Simulation summary

near-interface H interstitial in HfSiO4/Si(001), 0.1 Å into the Si from interface 1, the upper (001) face of Si against HfSiO4, bonded to 1 O at charge +1, bonded to 1 Si at charge -1 by hybrid DFT (HSE06) (remark: one site in one model; one charge is only metastable; includes a wider rearrangement of the stack; its rebonding leaves an atom further out short of a bond; not converged with the cell's size; this method missed its lab check) → energy of the +1/0 charge transition level above the valence-band maximum of silicon 1.93 eV, E_c − E(+1/0), Si -0.80 eV, (+1/0) charge transition level above the VBM of amorphous HfSiO4 4.68 eV, separation between the amorphous HfSiO4 conduction-band edge and the +1/0 trap level, E_C − E_t 1.22 eV
V_Si near the Si3N4/Si(111) interface, 3.7 Å into the Si from interface 1, at a site bonded to 4 Si by hybrid DFT (HSE06) (remark: one site in one model; a metastable level; the defect moves or rebonds away from this site; this method missed its lab check) → energy of the +2/+1 charge transition level above the valence-band maximum of silicon 0.17 eV, E_c − E(+2/+1), Si 0.96 eV, (+2/+1) charge transition level above the VBM of amorphous Si3N4 1.64 eV, separation between the amorphous Si3N4 conduction-band edge and the +2/+1 trap level, E_C − E_t 2.81 eV
nitrogen vacancy (V_N) in the vicinity of the Si2N2O/Si(001) interface, 0.4 Å into the amorphous Si2N2O from interface 1, at a site bonded to 3 Si by DFT (r2SCAN) (remark: one site in one model; one charge is only metastable; the same calculation in HSE06 missed its lab check) → energy of the +1/0 charge transition level above the valence-band maximum of silicon 1.24 eV, energy of the +1/-1 charge transition level above the valence-band maximum of silicon 0.99 eV
interstitial Si near the interface of Si4O5N2 on Si(001), 1.2 Å into the Si from interface 1, bonded to 1 N + 1 O + 1 Si at charge +2, bonded to 1 N + 3 Si at charge 0 by TASK (remark: one site in one model; a metastable level in HSE06; the same calculation in HSE06 missed its lab check) → energy of the +1/0 charge transition level above the valence-band maximum of silicon 0.13 eV
near-interface H interstitial in SiO2/Si(001), 2.7 Å into the amorphous SiO2 from interface 1, bonded to 1 O at charge +1, bonded to 1 Si at charge -1 by DFT (r2SCAN) (remark: one site in one model; a metastable level in HSE06; the same calculation in HSE06 missed its lab check) → energy of the 0/-1 charge transition level above the valence-band maximum of silicon 0.27 eV
near-interface H interstitial in Al2O3/Si(001), 0.5 Å into the amorphous Al2O3 from interface 1, the upper (001) face of Si against Al2O3, bonded to 1 O at charge +1, bonded to 1 Al at charge -1 by TASK (remark: one site in one model; its depth differs with its charge; the same calculation in HSE06 missed its lab check) → energy of the +1/-1 charge transition level above the valence-band maximum of silicon 0.75 eV
H interstitial near the interfaces of a ZrO2/SiO2/Si(001) gate stack, 1.0 Å into the amorphous ZrO2 from interface 3, the second interface of SiO2 with ZrO2, bonded to 1 O at charge +1, bonded to 2 Zr at charge -1 by DFT (r2SCAN) (remark: one site in one model; one charge is only metastable; the H stays a proton, with its electrons on the stack's own atoms; the same calculation in HSE06 missed its lab check) → energy of the +1/0 charge transition level above the valence-band maximum of silicon 1.58 eV
V_Si-2H complex near the HfO2/Si(001) interface, 3.1 Å into the Si from interface 1, the upper (001) face of Si against HfO2 by HISS (remark: one site in one model; one charge is only metastable; the same calculation in HSE06 missed its lab check) → energy of the -1/-2 charge transition level above the valence-band maximum of silicon 1.73 eV
near-interface V_O in an Al2O3/SiO2/Si(001) heterostructure, 2.6 Å into the amorphous SiO2 from interface 4, the lower (001) face of Si against SiO2, at a site bonded to 2 Si by HISS (remark: one site in one model; the defect moves or rebonds away from this site; the same calculation in HSE06 missed its lab check) → energy of the +2/0 charge transition level above the valence-band maximum of silicon 0.08 eV
O interstitial near the interfaces of a Hf0.5Zr0.5O2/SiO2/Si(001) gate stack, 1.5 Å into the amorphous SiO2 from interface 2, the first interface of SiO2 with Hf0.5Zr0.5O2, bonded to 1 O + 1 Si at charge 0, bonded to 2 Si at charge -2 by HISS (remark: one site in one model; a metastable level in HSE06; the defect moves or rebonds away from this site; its depth differs with its charge; the same calculation in HSE06 missed its lab check) → energy of the 0/-1 charge transition level above the valence-band maximum of silicon 0.16 eV